First-principles data

Compound & Symmetry & Functional & Result \\
\hline
orthorhombic Sc₂ZrRu₃Ge₃ & Amm2 & r²SCAN & magnetization M 0.00 μ_B/atom \\
AgTiF6 & C2/m & r2SCAN+rVV10 & energy above hull (E_hull) 13 meV/atom; cohesion energy 4.45 eV/atom; theoretical density 4.09 g/cc \\